Computed values

compound; case; method; remark; result
TbHg(110)/CaF2(110); -; r2SCAN+rVV10 with HSE06 band edges; "this method failed a lab check: a barrier's change between two metals on one substrate; 4f levels left out"; "barrier height Φ_Bn 1.50 eV; barrier height Φ_Bp 7.99 eV"
Bi(0001)/ZrC(001); -; r2SCAN+rVV10; -; "ideal work of separation (W_sep) 0.66 J/m^2; adhesion energy W_ad (capped at twice the metal's surface energy) 0.62 J/m^2; angle of contact 0 deg; interfacial separation 2.89 Å"
Th(100)/BaHI(001); -; r2SCAN+rVV10 with HSE06 band edges; this method failed a lab check: a barrier's change between two metals on one substrate; "barrier height Φ_Bn 0.44 eV; barrier height Φ_Bp 3.05 eV"
HfSiS contact to 1L arsenene; -; r2SCAN+rVV10 with HSE06 band edges; this method failed a lab check: a barrier's change between two contacts, against spectra; "barrier height Φ_Bn 1.193 eV; barrier height Φ_Bp 0.911 eV"
Na2O(110) covered by monoclinic Al2O3(100); -; r2SCAN+rVV10; -; "separation work 1.22 J/m^2; minimum interfacial distance 1.96 Å; interfacial dipole 3.53 eV"
HfO2 covered by Ir3Mg; -; r2SCAN meta-GGA; a learned potential made the glass; "work function Φ of the detached electrode 3.548 eV; unrelaxed work of separation 2.985 J/m^2"
Ru7B3(10-10) covered by TbMg(100); -; r2SCAN+rVV10; -; "separation work 4.28 J/m^2; minimum interfacial distance 2.49 Å; contact potential difference Φ(film) − Φ(substrate) -1.91 eV"
ZrO2 covered by Pb3Sn; -; r2SCAN with HSE06 band edges; "a learned potential made the glass; doubtful"; barrier height Φ_Bp 3.668 eV
Te in place of As at the interface of Pd(001) on GaAs(001); 0.78×10¹⁴ per cm²; r2SCAN meta-GGA; "an idealized interface; this method failed its lab check on Si and Ge"; electron barrier change due to interface doping, Φ_Bn(doped) − Φ_Bn(clean) -0.06 eV
LaCuOSe(100) covered by BeO(10-10); -; r2SCAN+rVV10; -; "separation work 1.11 J/m^2; minimum interfacial distance 1.67 Å; interfacial dipole 0.98 eV"
TiSb2 in contact with AlN(000-1); -; r2SCAN with HSE06 band edges; this method failed its lab check; "barrier height Φ_Bn 2.80 eV; barrier height Φ_Bp 2.81 eV"
Ti(0001)/RuO2(110); -; r2SCAN+rVV10; the interface didn't stay intact; interfacial separation -1.31 Å
P63/mmc Ti2AlN(0001) on P63/mmc NiSb(10-10); -; r2SCAN+rVV10; -; "separation work 3.05 J/m^2; minimum interfacial distance 2.54 Å; contact potential difference Φ(film) − Φ(substrate) 0.12 eV"
P replacing Sb at the interface between InAs and the GaSb(001) substrate; 1.33×10¹⁴ per cm²; HSE06 hybrid DFT; -; "substitutional impurity energy on the antimony site in the bulk region of GaSb, referenced to the principal interface site 0.11 eV; energy to move the dopant from the main interface site to the Sb site in the third atomic layer of GaSb 0.12 eV; energy on the Sb site in the first atomic layer of GaSb relative to the main interface site 0.00 eV"
HfO2 covered by crystalline RhW, with 7 O/nm² at the interface; -; r2SCAN with HSE06 band edges; "a learned potential made the glass; doubtful"; barrier height Φ_Bp 2.635 eV
HfO2 covered by crystalline Ti3WN4, with 7 O/nm² at the interface; -; r2SCAN meta-GGA; "a learned potential made the glass; this method failed its lab check"; WF_eff 5.665 eV
In0.9375Al0.0625As/Hg0.5Mg0.5S0.25Se0.4375Te0.3125 interface, coherently strained to (110)-oriented GaSb; -; HSE06 + SOC; -; "barrier height for holes going from the first layer to the second layer 0.626 eV; theoretical E_g(first layer) 0.334 eV; theoretical E_g(second layer) 1.255 eV"
largely disordered CdZr on amorphous Al2O3 with 7 O/nm² between them; -; r2SCAN with HSE06 band edges; "a learned potential made the glass; doubtful"; barrier height Φ_Bp 4.666 eV
Cu in Ru at 700 K; -; r2SCAN meta-GGA; -; "Gibbs free energy of grain boundary segregation -0.552 eV; solute segregation energy at the strongest trapping site -0.694 eV; volume misfit of the solute atom -1.188 Å^3"
Ni3Se2(10-11) covered by CoAl(100); -; r2SCAN+rVV10; -; "separation work 3.27 J/m^2; minimum interfacial distance 2.19 Å; contact potential difference Φ(film) − Φ(substrate) -0.26 eV"
PdTe2 on β-Ga2O3(100); -; r2SCAN with HSE06 band edges; this method failed its lab check; "barrier height Φ_Bn 1.35 eV; barrier height Φ_Bp 2.84 eV"
CuAl2(110)/Si2CN4(100); -; r2SCAN+rVV10 with HSE06 band edges; this method failed a lab check: a barrier's change between two metals on one substrate; "barrier height Φ_Bn 2.82 eV; barrier height Φ_Bp 2.94 eV"
P63mc AlN(11-20) on P42/mnm MoO2(100); -; r2SCAN+rVV10; "an idealized interface; this method failed its lab check"; "static (relaxed-ion) inverse interfacial capacitance -1.7 m²/F; relaxed-ion equivalent oxide thickness change ΔEOT -0.6 Å"
Cmcm ZrSi2(021) on Pnnm RuSb2(010); -; r2SCAN+rVV10; -; "minimum interfacial distance 2.35 Å; interfacial dipole 0.22 eV"